DFT results

GGA-PBEsol predicts that gadolinium-doped ZrO2 in the polar Pca2_1 phase, Gd on 6.25% of cation sites with compensating V_O on 1.56% of O sites (biaxially strained (-2%) (001) film, single Zr30Gd2O63 SQS, coherent polarization reversal through the tetragonal structure) (remark: the same calculation in r2SCAN+rVV10 missed its lab check; real films switch at far lower fields) has a forward-switching intrinsic E_c, from the steepest gradient of the energy–polarization path of 8.7 MV/cm and a backward-switching intrinsic E_c, from the steepest gradient of the energy–polarization path of 7.0 MV/cm. ωB97M-V/C-PCM//B3LYP-D4 gives the aqueous reaction with reactants HF and SiH(GeH3)3 and products SiHF(GeH3)2 and GeH4 (non-ionized species at 1 mol·L⁻¹ in pure water, solvent not modeled explicitly) (remark: checked against only a few measurements) a ΔG_rxn at 25 °C of -81.9 kJ/mol. r2SCAN+rVV10 predicts that atomic F adsorbed on fluorinated monoclinic HfO2(001), with 7.6 bridging F per nm² (coverage of 0.95 nm⁻²) (remark: one of several forms of this termination; the surface is metastable, as it has a lower form) has an E_def,surf of 1.45 eV, an interaction energy of the deformed adsorbate and surface of -3.76 eV, a change in nonlocal dispersion energy on adsorption of -0.09 eV, a ΔZPE of adsorption of 0.06 eV and a maximum harmonic frequency of the adsorbate of 572 cm-1. LAK on r2SCAN geometries predicts that a Ga atom (neighbours O at 1.82, 1.84, 1.86 and 1.89 Å; nearest metal Ga at 2.82 Å; 2.3 Å from the defect) at interstitial H (charge 0; as H on metal; nearest metals In at 1.9 Å, Ga at 2.3 Å, In at 2.5 Å, Ga at 2.9 Å and In at 3.1 Å) in indium gallium oxide (amorphous, 1 In per 1 Ga) (remark: a learned potential made the glass; the structure isn't a minimum in HSE06; the isotropic part lacks core polarization; this form is never the stable one in HSE06) has an isotropic ⁶⁹Ga hyperfine interaction A_iso of -61.7 MHz, a ⁶⁹Ga principal HFCC (smallest in magnitude) of -59.9 MHz, an intermediate-magnitude principal value of the ⁶⁹Ga hyperfine tensor of -60.9 MHz and a gallium-69 principal hyperfine parameter A of largest magnitude of -64.4 MHz. HSE predicts that nitrogen diffusing interstitially in rhombohedral lanthanum aluminium oxide (path: the lowest for long-range travel, charge -1) (remark: rough, as the host's stress is far from linear; a rival form or path lies close; not checked against measurements) has a migration volume (positive if pressure raises the barrier) of 1.7 Å^3, a biaxial strain sensitivity of the activation energy for migration, (001) plane, tension positive of 11 meV/%, a lower limit over orientations of the slope of hopping barrier versus tensile strain, uniaxial loading along [100] of -170 meV/% and a largest (most positive) strain coefficient of the migration energy among orientations, under uniaxial tension along [100] of 104 meV/%. HSE predicts that (OH)_Te in free-standing monolayer 2H-MoTe2 (remark: the same atoms are lower as another defect; a lower bound, as the guest's own compounds aren't counted; not checked against measurements) has a neutral-defect formation energy (molybdenum-rich, O from gaseous O2, H from gaseous H2) of -1.30 eV and a neutral-defect formation energy (tellurium-rich, O from gaseous O2, H from gaseous H2) of -0.80 eV. PBEsol (partly with r2SCAN force constants) + T-matrix and Boltzmann transport predicts that the Zn_{C} defect in 3C-carborundum (F-43m) (defect charge +1, spin moment 3 μ_B, concentration 1·10²⁰ cm⁻³, neglecting scattering by free electrons and holes) (remark: the same calculation in r2SCAN missed its lab check on dopants that give free carriers; the defect's scattering is probably a little low; leaves out scattering by the defect's spin or reorientation; may not be converged in the phonon mesh; from a small supercell, whose images affect the defect strongly) has a thermal conductivity (lattice part, 200 K) of 263 W m-1 K-1, a thermal conductivity (lattice part, 400 K) of 152 W m-1 K-1 and a thermal conductivity (lattice part, 600 K) of 110 W m-1 K-1. PBEsol ΔSCF on HSE06 geometries gives a Hf atom (bonded to 6 O at 1.90 to 2.64 Å; 2.5 Å from the defect's centre; 0.8 Å into the monoclinic HfO2 from the interface) at an O vacancy (charge +1; spin moment 1 μB; 2.6 Å into the monoclinic HfO2 from the interface) in a stack of monoclinic HfO2(001) on amorphous SiO2 (remark: atoms' shifts narrowly missed their lab check; one small model of the interface; the frozen core made Hf's shifts 21% too large in test molecules) an initial-state Hf 4f binding-energy shift with respect to the mean peak position inside the monoclinic HfO2 without the defect of -0.09 eV.